O interstitial near the interfaces of ZrO2 on SiO2 on Si(001), 1.5 Å into the amorphous SiO2 from interface 3, the second interface of SiO2 with ZrO2, bonded to 1 O + 1 Si at charge 0, bonded to 2 Si at charge -2 by HISS (remark: one site in one model; one charge is only metastable; not converged with the cell's size; the same calculation in HSE06 missed its lab check) => transition level above valence band of Si (0/-2) -0.61 eV, transition level above valence band of Si (-1/-2) -1.26 eV
regular Si-Si bond with added H and Cl near the interface of Si4O5N2 on Si(001), Si side of interface 1, d = 1.0 Å by TASK (remark: one site in one model; one charge is only metastable; the defect moves or rebonds away from this site; the same calculation in HSE06 missed its lab check) => transition level above valence band of Si (0/-2) 1.75 eV
N vacancy complexed with added chlorine near the interface of a Si3N4 film with its Si(001) substrate, Si side of interface 1, d = 0.1 Å by r2SCAN (remark: one site in one model; one charge is only metastable; includes a wider rearrangement of the stack; the same calculation in HSE06 missed its lab check) => transition level above valence band of Si (-1/-2) 1.19 eV
O vacancy with added 2 H near the interface of Hf0.5Zr0.5O2/SiO2 on Si(001), depth 0.1 Å in the amorphous Hf0.5Zr0.5O2, from interface 2 (the first interface between SiO2 and Hf0.5Zr0.5O2) by HSE06 (remark: one site in one model; includes a wider rearrangement of the stack; this method missed its lab check) => transition level above valence band of Si (+2/0) 0.23 eV
interstitial Si near the interface of HfO2/SiO2 on Si(001), 2.5 Å into the amorphous HfO2 from interface 2, the first interface of SiO2 with HfO2, bonded to 1 Hf + 3 O at charge +2, bonded to 1 Hf + 3 O at charge 0 by HISS (remark: one site in one model; one charge is only metastable; includes a wider rearrangement of the stack; not converged with the cell's size; the same calculation in HSE06 missed its lab check) => transition level above valence band of Si (+2/0) 1.53 eV
O vacancy complexed with added chlorine near the interface of an Al2O3 film with its Si(001) substrate, 0.2 Å into amorphous Al2O3 from interface 1, the upper Si(001) face against Al2O3 by HSE06 (remark: one site in one model; a metastable level; this method missed its lab check) => transition level above valence band of Si (0/-1) 0.77 eV
N on Si's site near the interface of SiO2 on Si(001) (model 2), z = 0.8 Å into amorphous SiO2, with z = 0 at interface 1 by TASK (remark: one site in one model; one charge is only metastable; includes a wider rearrangement of the stack; the same calculation in HSE06 missed its lab check) => transition level above valence band of Si (0/-1) -0.13 eV
vacant Si site near the boundary between Si2N2O and a Si(001) substrate, Si side of interface 1, d = 3.5 Å by HSE06 (remark: one site in one model; one charge is only metastable; a nearby site is lower; a lower state of another sort isn't counted; a broken-symmetry spin state; this method missed its lab check) => transition level above valence band of Si (+2/+1) -0.28 eV
a Si vacancy near the interface of HfO2 on Si(001), 3.0 Å into the Si from interface 2, the lower (001) face of Si against HfO2, at a site bonded to 4 Si by HISS (remark: one site in one model; a broken-symmetry spin state; the same calculation in HSE06 missed its lab check) => transition level above valence band of Si (0/-1) 1.09 eV